{"compound": "KBaP", "space_group": "No. 189", "method": "DFT (r2SCAN)", "remark": "without LO-TO splitting", "highest zone-center phonon frequency [cm-1]": 233}
{"compound": "ZrOF2·3H2O", "space_group": "No. 63", "method": "r2SCAN+rVV10", "remark": "without LO-TO splitting", "highest zone-center phonon frequency [cm-1]": 3688}
{"compound": "CaZrN2", "space_group": "No. 166", "method": "DFT (r2SCAN)", "remark": "without LO-TO splitting", "highest zone-center phonon frequency [cm-1]": 615}
{"compound": "SnS", "space_group": "No. 186", "method": "r2SCAN+rVV10", "remark": "without LO-TO splitting", "highest zone-center phonon frequency [cm-1]": 293}
{"compound": "ReSeS", "space_group": "No. 216", "method": "DFT (r2SCAN)", "remark": "without LO-TO splitting", "highest zone-center phonon frequency [cm-1]": 473}
{"compound": "InTeCl", "space_group": "No. 12", "method": "r2SCAN+rVV10", "remark": "without LO-TO splitting", "highest zone-center phonon frequency [cm-1]": 297}
{"compound": "TaO2(ClO2)", "space_group": "No. 5", "method": "r2SCAN+rVV10", "remark": "without LO-TO splitting", "highest zone-center phonon frequency [cm-1]": 833}
{"compound": "Cu4TiSe4", "space_group": "P-43m", "method": "DFT (r2SCAN)", "remark": "without LO-TO splitting", "highest zone-center phonon frequency [cm-1]": 331}